Calculated properties

Task: estimate the DFT-r2SCAN result for the (100) facet of SrSc₂F₈ (C2/m, no. 12).
Answer: ionization energy 9.2 eV

Task: estimate the DFT-r2SCAN result for the (11-20) facet of MgZrO₃ (R3c, no. 161).
Answer: ionization energy 6.9 eV

Task: estimate the DFT-r2SCAN result for the (11-20) facet of CdAl₂O₄ (R-3, no. 148).
Answer: ionization energy 6.0 eV

Q: What does r2SCAN+rVV10 give for the (10-14) facet of LiSbTe₂ (R-3m, no. 166)?
A: The ionization energy is 4.6 eV.